Simulation summary

With GGA-PBEsol, we obtain for CoPt₇ (I4/mmm) a lattice parameter a of 3.872 Å, a c-axis lattice parameter of 15.52 Å, a crystal density of 20.33 g/cm^3, a mean nearest-neighbour distance of 2.701 Å, a min. Co–1NN distance of 2.689 Å and a distance from Co to its farthest first-shell neighbor of 2.738 Å.
Calculations on WIn₂OF₅ (I4mm) with r²SCAN yield a lattice parameter a of 5.964 Å, a c-axis lattice parameter of 9.357 Å, a crystal density of 5.233 g/cm^3, a mean nearest-neighbour distance of 2.110 Å, a min. O–1NN distance of 1.739 Å and a distance from O to its farthest first-shell neighbor of 1.739 Å.